{"formula": "Mg₂Pt₂Sn", "sg": "P3̄m1, no. 164", "xc": "DFT-PBE", "ΔHf [eV per atom]": -0.65}
{"formula": "La₃Rh₅B₃", "sg": "Pmm2, no. 25", "xc": "DFT-r2SCAN", "ΔHf [eV per atom]": -0.69}
{"formula": "Tl₂Ag₂SnTe₄", "sg": "Fmm2, no. 42", "xc": "DFT-HSE06", "ΔHf [eV per atom]": -0.28}
{"formula": "Fe₃V₃O₁₀", "sg": "P1̄, no. 2", "xc": "r2SCAN+U", "ΔHf [eV per atom]": -2.08}
{"formula": "CsI₃", "sg": "Pnma, no. 62", "measured": "formation enthalpy = -361 kJ/mol, or -0.935 eV/atom (orthorhombic)", "xc": "r2SCAN+rVV10", "ΔHf [eV per atom]": -0.95}
{"formula": "Bi₂Se₃", "sg": "P3̄m1, no. 164", "measured": "Bi2Se3 (tetradymite type, R-3m): formation enthalpy = -140 kJ/mol (273 K)", "xc": "HSE06+D3", "ΔHf [eV per atom]": -0.41}
{"formula": "SrLaVTcO₆", "sg": "P2₁, no. 4", "xc": "DFT-r2SCAN", "ΔHf [eV per atom]": -2.87}
{"formula": "CrVO2", "sg": "R-3m", "xc": "DFT-r2SCAN", "ΔHf [eV per atom]": -2.03}
{"formula": "K₃SbO₄", "sg": "P2/c, no. 13", "xc": "DFT-r2SCAN", "ΔHf [eV per atom]": -1.70}
{"formula": "W2Re4BeB2", "sg": "Pbcn", "xc": "DFT-r2SCAN", "ΔHf [eV per atom]": -0.28}
{"formula": "Na₂MgBeF₆", "sg": "Fm3̄m, no. 225", "xc": "DFT-r2SCAN", "ΔHf [eV per atom]": -3.31}
{"formula": "Re₂Co₃Si", "sg": "P6₃/mmc, no. 194", "xc": "DFT-r2SCAN", "ΔHf [eV per atom]": -0.18}
{"formula": "LuNi₄Sb", "sg": "F4̄3m, no. 216", "xc": "DFT-r2SCAN", "ΔHf [eV per atom]": -0.33}
{"formula": "LiCd₁₃Ti₆Cl₃₈", "sg": "R3̄, no. 148", "xc": "r2SCAN+U+rVV10", "ΔHf [eV per atom]": -1.49}
{"formula": "KHgAu(CN)₃", "sg": "C2/m, no. 12", "xc": "DFT-PBEsol", "ΔHf [eV per atom]": 0.19}
{"formula": "CsGaSnTe₄", "sg": "C2, no. 5", "xc": "r2SCAN+rVV10", "ΔHf [eV per atom]": -0.57}